CuAuAl2Te4 (space group I-4, No. 82); r2SCAN+rVV10; E_form -0.35 eV/atom
lead zirconate (space group I4/mcm, No. 140); r²SCAN; E_form -2.69 eV/atom
Tb2TiO5 (space group Pnma, No. 62); r²SCAN; E_form -3.75 eV/atom
Sr5Sn2P6 (space group Pbam, No. 55); r2SCAN+rVV10; E_form -1.05 eV/atom
rock-salt holmium arsenide; r²SCAN; E_form -1.81 eV/atom; vs measured: formation enthalpy -72 kcal/mol, or -1.56 eV/atom (298 K)
PtGeSe (space group Pca21, No. 29); r²SCAN; E_form -0.62 eV/atom
Rb2CoS2 (space group Ibam, No. 72); r2SCAN+rVV10; E_form -1.04 eV/atom
LaMg3P3 (space group P63/mmc, No. 194); r²SCAN; E_form -1.09 eV/atom
BaTa2O3(AsO4)2 (space group R-3m, No. 166); r²SCAN; E_form -2.44 eV/atom
CsDyMo2O8 (space group P2/c); r²SCAN; E_form -2.66 eV/atom
Hg2SeS (space group I-42d, No. 122); r2SCAN+rVV10; E_form -0.21 eV/atom
PdSnSe3 (space group C2/m, No. 12); r2SCAN+rVV10; E_form -0.37 eV/atom